First-principles data

We ran ωB97X-D3(BJ) on the transition structure for the gas-phase insertion reaction between GeCl4 and SiF2 to give GeCl3SiClF2 (singlet path) and found that its breaking Ge–Cl bond length is 2.27 Å, its Ge-Cl Mayer bond order (breaking bond) is 0.72, its length of the forming Ge–Si bond is 2.61 Å, its Ge–Si Mayer bond order (forming bond) is 0.58, its length of the forming Si–Cl bond is 2.49 Å and its Si–Cl Mayer bond order (forming bond) is 0.51.

We ran HSE06 hybrid DFT on N on O's site next to a vacancy of O in InGaZnO4 [P2/m] (with its cations ordered, in its lowest form at each charge) (remark: not checked against measurements) and found that its change in charged-state formation energy at EF = VBM, q = -1, hydrostatic ΔV/V = -1.5% is -64 meV, its change in charged-state formation energy at EF = VBM, q = -1, hydrostatic ΔV/V = +1.5% is 50 meV, its formation energy at -2% (001) biaxial strain relative to the unstrained crystal, charge state -1, Fermi level at the valence band maximum is -108 meV, its formation energy relative to the unstrained crystal at -1% strain under [100] uniaxial stress, charge -1, Fermi energy at the valence band edge is -25 meV and its formation energy relative to the unstrained crystal at +1% strain under [100] uniaxial stress, charge -1, Fermi energy at the valence band edge is 23 meV.